DFT results

With N12, we obtain for the (110) surface of NaBi3O4Br2 [Amm2] (3.9 Å film) an ionization energy of 5.52 eV.

Calculations on a La_Y center in a sheet of YI3 (1 of 8 replaced) with r²SCAN yield an ionization energy of 6.95 eV.